Calculated properties

(101) face of alpha-cristobalite SiO$_2$ carrying 4.9 hydroxyls per square nanometre as single silanols, surface O atom (bonded to H, and to Cl of the adsorbate; accepting an H bond from O, donating an H bond to O; 1.4 Å above the adsorbate-free surface's top heavy atom) beside reacted ClF3 (split into ClF2HO (with OH from the slab, with no bond to the surface) and F (on Si)), 0.61 nm⁻² coverage by r2SCAN on r2SCAN+rVV10 geometries (remark: other products may be lower) -> ground-state partial charge on O from Bader analysis -0.97 e, Q$_{Bader}$ of O (final state, incl. core-hole charge) -0.64 e
hydroxylated m-HfO$_2$($\bar{1}$11) slab with 2.3 singly coordinated and 2.3 bridge-bonded OH groups per nm² of surface, surface O atom (bonded to H and Hf, and to Ga of the adsorbate; accepting an H bond from O; 0.1 Å above the adsorbate-free surface's top heavy atom) beside intact adsorbed GaEt3, 0.76 nm⁻² coverage by r2SCAN on r2SCAN+rVV10 geometries -> ground-state partial charge on O from Bader analysis -1.31 e, Q$_{Bader}$ of O (final state, incl. core-hole charge) -0.94 e
alpha-alumina, nearest-neighbor Si$_\text{Al}$–H$_\text{i}$ pair, charge state 0 by r2SCAN meta-GGA -> O Bader charge (mean of 2 atoms, 1.9 Å from defect centre) -1.67 e, O Bader charge (one atom, 2.1 Å from the defect center) -1.64 e, O Bader charge (one atom, 2.2 Å from the defect center) -1.67 e, O Bader charge (one atom, 2.3 Å from the defect center) -1.67 e, O Bader charge (one atom, 2.4 Å from the defect center) -1.67 e, O Bader charge (mean of 2 atoms, 2.9 Å from defect centre) -1.67 e